gas-phase proton-transfer reaction GeH$_{4}$ + (CH$_{3}$)$_{3}$CNH$_{2}$ → GeH$_{3}$NHC(CH$_{3}$)$_{3}$ + H$_{2}$
functional: transition-state theory with Eckart tunneling on PBE0-D3(BJ)//ωB97X-D3(BJ)
remark: the same calculation in ωB97M-V missed its lab check on rates
log10(k$_{∞}$/cm³ molecule⁻¹ s⁻¹) at 100 °C: -38.6
log10(k$_{∞}$/cm³ molecule⁻¹ s⁻¹) at 200 °C: -33.4
log10(k$_{∞}$/cm³ molecule⁻¹ s⁻¹) at 300 °C: -29.9
log10(k$_{∞}$/cm³ molecule⁻¹ s⁻¹) at 400 °C: -27.4